Simulation summary

gaseous Ni(PF3)4, name: tetrakis(trifluorophosphine)nickel by binary-encounter-Bethe (BEB) theory on G0W0 levels//ωB97X-D3(BJ) (remark: not checked against measurements) -> 10 eV total electron ionisation (EI) cross-section 0.0854 Å², 12 eV total electron ionisation (EI) cross-section 0.502 Å², 15 eV total electron ionisation (EI) cross-section 1.30 Å², 20 eV total electron ionisation (EI) cross-section 4.14 Å², 30 eV total electron ionisation (EI) cross-section 12.0 Å², 50 eV total electron ionisation (EI) cross-section 20.9 Å²
gaseous TiH(vinyl)3, name: hydridotrivinyltitanium by binary-encounter-Bethe (BEB) theory on Hartree-Fock orbitals with an ωB97M-V threshold (remark: not checked against measurements) -> 10 eV total electron ionisation (EI) cross-section 0.147 Å², 12 eV total electron ionisation (EI) cross-section 1.33 Å², 15 eV total electron ionisation (EI) cross-section 3.75 Å², 20 eV total electron ionisation (EI) cross-section 7.67 Å², 30 eV total electron ionisation (EI) cross-section 13.4 Å², 50 eV total electron ionisation (EI) cross-section 17.9 Å²
gaseous P(SMe)3, name: tris(methanethiolato)phosphine by binary-encounter-Bethe (BEB) theory on Hartree-Fock orbitals with an ωB97M-V threshold (remark: not checked against measurements) -> 10 eV total electron ionisation (EI) cross-section 0.581 Å², 12 eV total electron ionisation (EI) cross-section 2.04 Å², 15 eV total electron ionisation (EI) cross-section 4.85 Å², 20 eV total electron ionisation (EI) cross-section 10.1 Å², 30 eV total electron ionisation (EI) cross-section 17.2 Å², 50 eV total electron ionisation (EI) cross-section 22.4 Å²
gaseous GeMe3(NC4H8), name: trimethyl(pyrrolidino)germane by binary-encounter-Bethe (BEB) theory on G0W0 levels//ωB97X-D3(BJ) (remark: not checked against measurements) -> 10 eV total electron ionisation (EI) cross-section 0.348 Å², 12 eV total electron ionisation (EI) cross-section 1.18 Å², 15 eV total electron ionisation (EI) cross-section 4.01 Å², 20 eV total electron ionisation (EI) cross-section 10.3 Å², 30 eV total electron ionisation (EI) cross-section 19.1 Å², 50 eV total electron ionisation (EI) cross-section 26.0 Å²
gaseous PdH2, name: palladium dihydride by binary-encounter-Bethe (BEB) theory on G0W0 levels//ωB97X-D3(BJ) (remark: not checked against measurements; a species has a lower, rearranged form) -> 10 eV total electron ionisation (EI) cross-section 0.0698 Å², 12 eV total electron ionisation (EI) cross-section 0.520 Å², 15 eV total electron ionisation (EI) cross-section 1.64 Å², 20 eV total electron ionisation (EI) cross-section 3.31 Å², 30 eV total electron ionisation (EI) cross-section 5.34 Å², 50 eV total electron ionisation (EI) cross-section 6.87 Å²
gaseous tmeda, name: tetramethylethylenediamine by binary-encounter-Bethe (BEB) theory on G0W0 levels//ωB97X-D3(BJ) (remark: not checked against measurements) -> 10 eV total electron ionisation (EI) cross-section 0.504 Å², 12 eV total electron ionisation (EI) cross-section 1.14 Å², 15 eV total electron ionisation (EI) cross-section 3.15 Å², 20 eV total electron ionisation (EI) cross-section 8.12 Å², 30 eV total electron ionisation (EI) cross-section 15.6 Å², 50 eV total electron ionisation (EI) cross-section 21.8 Å²
gaseous InMe2(OSiMe3), name: dimethyl(trimethylsiloxo)indium by binary-encounter-Bethe (BEB) theory on Hartree-Fock orbitals with an ωB97M-V threshold (remark: not checked against measurements) -> 10 eV total electron ionisation (EI) cross-section 0.208 Å², 12 eV total electron ionisation (EI) cross-section 1.02 Å², 15 eV total electron ionisation (EI) cross-section 2.86 Å²
gaseous FeI2(CO)2, name: dicarbonyldiiodoiron by binary-encounter-Bethe (BEB) theory on Hartree-Fock orbitals with an ωB97M-V threshold (remark: not checked against measurements; its ionization threshold is unsure; a ground state's spin is unsure) -> 10 eV total electron ionisation (EI) cross-section 0.132 Å²
gaseous Si(SH)4, name: tetrakis(sulfanyl)silane by binary-encounter-Bethe (BEB) theory on G0W0 levels//ωB97X-D3(BJ) (remark: not checked against measurements) -> 10 eV total electron ionisation (EI) cross-section 0.0305 Å², 12 eV total electron ionisation (EI) cross-section 1.26 Å², 15 eV total electron ionisation (EI) cross-section 4.22 Å², 20 eV total electron ionisation (EI) cross-section 9.30 Å², 30 eV total electron ionisation (EI) cross-section 15.6 Å², 50 eV total electron ionisation (EI) cross-section 19.7 Å²
gaseous InH3(NCMe), name: (acetonitrile)trihydridoindium by binary-encounter-Bethe (BEB) theory on G0W0 levels//ωB97X-D3(BJ) (remark: not checked against measurements) -> 10 eV total electron ionisation (EI) cross-section 0.161 Å², 12 eV total electron ionisation (EI) cross-section 0.955 Å², 15 eV total electron ionisation (EI) cross-section 2.31 Å², 20 eV total electron ionisation (EI) cross-section 4.79 Å², 30 eV total electron ionisation (EI) cross-section 8.46 Å², 50 eV total electron ionisation (EI) cross-section 11.6 Å²
gaseous WOCl, name: chlorooxotungsten by binary-encounter-Bethe (BEB) theory on G0W0 levels//ωB97X-D3(BJ) (remark: not checked against measurements) -> 10 eV total electron ionisation (EI) cross-section 0.115 Å², 12 eV total electron ionisation (EI) cross-section 0.539 Å², 15 eV total electron ionisation (EI) cross-section 1.89 Å², 20 eV total electron ionisation (EI) cross-section 4.31 Å², 30 eV total electron ionisation (EI) cross-section 7.30 Å², 50 eV total electron ionisation (EI) cross-section 9.61 Å²